* K5 Se2 Te1 in I4/m: r2SCAN bulk modulus 19 GPa
* F2 Ga1 H1 O1 in Pnma: HSE06 theoretical E_g 6.27 eV
* TlNbO4 in P2/c, (010) surface: r2SCAN ionisation energy 7.17 eV
* Ga3 In1 Te4 in R3m: r²SCAN+rVV10 theoretical E_g 0.65 eV
* PrRu2Si2 in P4/nmm: r2SCAN cell volume per atom 17.4 A^3/atom
* Br2 Sr3 Te2 in R-3m: r²SCAN+rVV10 shear modulus μ 12 GPa, tensile modulus 30 GPa
* Nd1 Ni1 Si2(131) surface in Cmcm, spin polarisation off: r2SCAN WF 3.77 eV
* Al2 As4 Ge1 Mg1(110) surface in I-42m: r2SCAN surface energy σ 0.77 J/m^2
* Al16 Ga8 In7 Ir1 O48 in P2: HSE06 E_form -2.34 eV atom⁻¹
* C3 V4 Zn2 in P-3m1: r2SCAN cell volume per atom 10.9 A^3/atom
* Ge1 N1 Na1 in P6_3mc: r²SCAN+rVV10 density 4.30 g/cm^3, formation energy with respect to competing phases 74 meV/atom, E_coh 3.58 eV atom⁻¹
* Cs2 Hf1 O3 in Cmce: r2SCAN bulk modulus 27 GPa
* Bi1 Cu16 O32 Y7 in P2: HSE06 cell volume per atom 10.9 A^3/atom
* Cd1 O2 Rb2 in P2/c: r2SCAN density 4.49 g/cm^3, E_coh 2.84 eV atom⁻¹
* Bi1 Sc1 Th1 in I4/mmm: r²SCAN+rVV10 bulk modulus 80 GPa
* O6 Sc2 W1 in Pbcn, F_i center: the study of a defect (r²SCAN, against HSE06's band edges) defect formation energy E_f (E_F at midgap, most favorable chemical potentials) 2.03 eV, E_f(F_i) at E_F = E_VBM + E_g/2 with μ_F at its elemental value -1.00 eV